| Compound | System | Theory | Remark | C_Q(¹⁷O) [MHz] | Asymmetry η<sub>Q</sub> of the quadrupole coupling tensor |
|---|---|---|---|---|---|
| amorphous In-Ga-Zn oxide (In:Ga:Zn = 3:2:1) | O atom (of a hydroxyl; neighbours Ga at 2.04 Å (which has 5 O), In at 2.22 Å (6 O), In at 2.41 Å (6 O); H at 0.972 Å; 0.97 Å from the defect) at interstitial H (charge +1; as a hydroxyl; nearest metals Ga at 2.5 Å, In at 2.6 Å, In at 2.8 Å, In at 3.1 Å and In at 3.3 Å) | LAK on r2SCAN geometries | such values missed their lab check; a learned potential made the glass | -6.95 | 0.47 |